First-principles data

Within DD-PBE0 on HSE06 geometries, P on O's site in alpha-quartz SiO2 (P3221) (charge +1, spin 1, about C1 symmetry, nucleus: O with 2 Si at 1.61 to 1.62 Å, 3.25 Å from the atom with the most spin) (remark: the ground state is unsure) is found to have an isotropic ¹⁷O hyperfine coupling a of -5.46 MHz, an axial ¹⁷O hyperfine coupling b (A∥ = a + 2b) of -1.32 MHz, a quadrupole coupling eQVzz/h of ¹⁷O of -5.44 MHz and a net spin on the atom (in its Voronoi cell) of 0.024 electrons.
the gas-phase ion-pair formation e⁻ + Si2H3 → SiH2Si⁺ + H⁻ + e⁻ (parent molecule: disilenyl radical) was studied in PBE0-D3(BJ)//ωB97X-D3(BJ) (remark: not checked against measurements), where its thermochemical threshold energy at 0 K equals 9.99 eV.
Within binary-encounter-Bethe (BEB) theory on Hartree-Fock orbitals with an ωB97M-V threshold, gaseous SiCl(OSiH3) (name: chloro(siloxo)silicon) (remark: not checked against measurements) is found to have a total electron-impact ionization cross section at 70 eV of 11.2 Å², a total electron-impact ionization cross section at 100 eV of 10.7 Å², a total electron-impact ionization cross section at 200 eV of 8.32 Å², a total electron-impact ionization cross section at 500 eV of 4.78 Å² and a total electron-impact ionization cross section at 1000 eV of 2.87 Å².
Within r²SCAN+rVV10, a vacuum-separated HfO2 (011) slab containing 8 cation planes and constructed from the non-centrosymmetric orthorhombic structure (space group Pca2_1) (polar axis c, with 1 × (O²⁻ added on the positive face and O²⁻ taken off on the negative face) per 37 Å² cell) (remark: not checked against measurements; it may have no barrier to the lower form; only metastable; the k-mesh can miss a band edge) is found to have an electron affinity (from the bulk band edge, polarization's positive face) of 2.35 eV and an electron affinity (from the bulk band edge, polarization's negative face) of 0.67 eV.
Within r²SCAN-D4//PBE0-D3(BJ), the gas-phase reaction In(OtBu)3 + H2S → In(OtBu)2(SH) + tBuOH (remark: not checked against measurements; the saddle lies below the separated products; the reactants first form a complex; the barrier from the reactants' complex may be much higher) is found to have an activation enthalpy at 298 K (one step, from separated reactants) of -53.8 kJ/mol.
Within DD-r²SCAN, a substitutional carbon impurity adjacent to a substitutional tin impurity in Si (elemental silicon) (ground-state configuration in each charge state) is found to have a lowest principal value of the elastic dipole (positive if it expands the crystal) (charge 0) of -8.3 eV, a middle principal value of the elastic dipole (positive if it expands the crystal) (charge 0) of -8.3 eV and a highest principal value of the elastic dipole (positive if it expands the crystal) (charge 0) of -6.2 eV.
the CH2C(CH2)NCCHN* → CH2C(CH2)NC* + HCN* reaction on nickel-terminated δ-Ni2Si(100) (axes b < a < c) was studied in rev-vdW-DF2 (remark: this method missed its lab check), where its activation barrier from the adsorbed reactant equals 1.15 eV.
The magnesium interstitial in Si2CN4 (silicon carbodiimide nitride) (No. 41) was studied in HSE (remark: a lower state may be missing; the carriers may be the host's own; a charge may not be stable; the host's gap may be too narrow; this method missed its lab check), where its transition level above valence band (+2/+1) equals 3.17 eV, its transition level below conduction band (+2/+1) equals 2.64 eV, its transition level above valence band (+1/0) equals 3.32 eV and its transition level below conduction band (+1/0) equals 2.49 eV.
gaseous CH3CHNC(CH3)NC(CH2)CH3 was studied in PBE0-D3(BJ), where its shortest C-H distance equals 1.080 Å, its longest C-H distance equals 1.10 Å, its shortest C-C distance equals 1.330 Å, its longest C-C distance equals 1.50 Å, its shortest C-N distance equals 1.260 Å and its longest C-N distance equals 1.40 Å.
A Zn atom (bonded to 6 O at 2.00 to 2.48 Å) in In-Ga-Zn oxide (amorphous, 1:3:6 metal atomic ratio) (undefected host, quenched structure no. 4) was studied in r²SCAN with semicore states (remark: such values missed their lab check; a learned potential made the glass), where its quadrupole coupling C_Q of ⁶⁷Zn equals -18.6 MHz.
An In atom (bonded to 6 O; to 5 O without the defect; 3.47 Å from the defect) at an O vacancy (charge +2; the missing O was bonded to 4 In; nearest metals In at 1.9 Å, In at 2.3 Å, In at 2.6 Å, In at 2.8 Å and In at 3.0 Å) in amorphous In2O3 (a-In2O3) was studied in r²SCAN (remark: not checked against measurements; a learned potential made the glass; without the cell's charged background, about 0.2 eV higher per unit of positive charge; with the core hole its sign may differ), where its initial-state In 1s binding-energy shift (relative to its element's mean in the defect-free film) equals 0.01 eV and its initial-state In 1s binding-energy shift (relative to the same atom without the defect) equals -0.04 eV.
An O atom (bonded to 1 In, 1 Ga and 1 Zn; 3.63 Å from the defect) at interstitial H (charge -1; as a hydroxyl; nearest metals Zn at 2.5 Å, Ga at 2.6 Å, Ga at 2.6 Å, Zn at 2.7 Å and In at 3.0 Å) in amorphous InGaZnO4 (a-InGaZnO4) was studied in r²SCAN (remark: not checked against measurements; a learned potential made the glass; it may ionize in a larger cell; metals trap two of the electrons, and in HSE06 such forms are almost never as stable as charge +1; includes a lasting rearrangement of the glass; without the cell's charged background, about 0.2 eV higher per unit of positive charge; with the core hole its sign may differ), where its initial-state O 1s binding-energy shift (relative to its element's mean in the defect-free film) equals 0.16 eV and its initial-state O 1s binding-energy shift (relative to the same atom without the defect) equals -0.02 eV.
the monoanion [MoCl3(OH)2(H2O)]⁻ in water solution (geometry: octahedral, multiplicity: 3) was studied in B3LYP-D4/C-PCM with no outer waters, where its highest harmonic wavenumber equals 3815 cm-1.
Within harmonic transition-state theory on optB88-vdW//rev-vdW-DF2, the dissociation of adsorbed Si2H6 to adsorbed SiH3SiH2 and H on Ru(0001) with 1.9 preadsorbed acetylacetonate ligands per nm² (1.59 nm² cell, acac: acetylacetonate) (remark: the same calculation in rev-vdW-DF2 missed its lab check on clean surfaces' barriers) is found to have a log10 of the reaction probability per collision from the gas (300 °C, if the layer doesn't block it) of 0.0.
Within HSE06-D3(BJ)//r²SCAN+rVV10, the ligand transfer F* + Sn(acac)2 → acac* + SnF(acac), which hands acac to a top La atom (originally bonded to 9 F) on LaF3 (0001) (cell area 1.33 nm²) (remark: r2SCAN+rVV10 missed its lab check on barriers; a higher saddle may lie on the way; a lower path may exist; the saddle covers only a later part of the step) is found to have an activation barrier (from the adsorbed state) of 0.61 eV and a transition-state energy (relative to the separated reactants) of -1.00 eV.
Within B3LYP-D4/C-PCM with no outer waters, aqueous [Zn(C3H4N2)2(H2O)4]²⁺ (octahedral, singlet, ligand bound by 2 ring N, protonated at ring N ×2; ligand, in any protonation state: imidazole) is found to have a highest harmonic wavenumber of 3834 cm-1.
An O atom (neighbours Zn at 1.88 Å (which has 4 O), Zn at 1.98 Å (4 O), Zn at 2.05 Å (4 O), In at 2.28 Å (6 O)) in a-In-Zn-O (cation ratio In:Zn = 1:3) (undefected host, quenched structure no. 3) was studied in LAK ΔSCF on r²SCAN geometries (remark: not checked against measurements; a learned potential made the glass), where its core-level O 1s binding-energy shift (relative to its element's mean in the defect-free film) equals -0.21 eV.
Within ωB97M-V//ωB97X-D3(BJ), the gas-phase dissociative electron attachment e⁻ + GaCl2(OCH2CF3) → GaCl(OCH2CF3)⁻ + Cl (remark: not checked against measurements) is found to have a thermochemical threshold energy at 0 K of 1.03 eV.
the reaction Al(acac)Cl2* → Al(acac)Cl* + Cl* on Al/Co-terminated CoAl(110) (acac: acetylacetonate) was studied in harmonic transition-state theory on RPBE//rev-vdW-DF2 (remark: the program warned about an electronic state; the saddle has no imaginary mode on a rigid slab), where its log10 of the backward rate constant in s⁻¹ (300 °C, per site at unit coverages) equals 7.5.
the gas-phase silylation AlH(CH3)2 + SiHCl3 → AlH(SiCl3)(CH3) + CH4 was studied in ωB97M-V//ωB97X-D3(BJ) (remark: not checked against measurements), where its activation enthalpy at 298 K (from separated reactants, singlet path) equals 125.2 kJ/mol.
Within r²SCAN-D4//ωB97X-D3(BJ), the gas-phase conversion of Rh(acac) into RhH(acac)(CH3) by oxidative addition of CH4 (acac: acetylacetonate) (remark: the same calculation in ωB97M-V missed its lab check on activation energies; a ground state's spin is unsure) is found to have an activation enthalpy at 298 K (from separated reactants, singlet path) of -59.7 kJ/mol.
the Cl–Ca pair (neutral atoms, isolated) (lowest electronic state found, head-on collision, vs. center-of-mass energy) was studied in scalar-relativistic ωB97M-V (remark: not checked against measurements), where its distance of closest approach (at 1000 eV) equals 0.4585 Å and its distance of closest approach (at 3000 eV) equals 0.2974 Å.
Within HSE06 ΔSCF on r²SCAN geometries, an O atom (neighbours Zn at 1.89 Å (which has 3 O), Zn at 2.00 Å (4 O), In at 2.11 Å (5 O), In at 2.26 Å (6 O); 2.7 Å from the defect) at an O vacancy holding one H (charge +1; as H on metal; the missing O was bonded to 2 In and 2 Zn; nearest metals Zn at 2.0 Å, In at 2.2 Å, In at 2.2 Å, Zn at 2.5 Å and Zn at 3.5 Å) in In-Ga-Zn oxide (amorphous, 2:1:1 metal atomic ratio) (remark: not checked against measurements; a learned potential made the glass; without the cell's charged background, about 0.2 eV higher per unit of positive charge) is found to have a core-level O 1s binding-energy shift (relative to its element's mean in the defect-free film) of 0.77 eV.
Within r²SCAN, Al3Sc (scandium trialuminide) (No. 221) (L12 structure, in shear on (111) along [11-2], other stresses relaxed) is found to have a volume change (at 1.4% shear strain) of 0.0 %, a volume change (at 3.5% shear strain) of 0.1 %, a volume change (at 7% shear strain) of 0.3 %, a volume change (at 10.5% shear strain) of 0.7 %, a volume change (at 14% shear strain) of 1.3 % and a volume change (at 17.5% shear strain) of 1.9 %.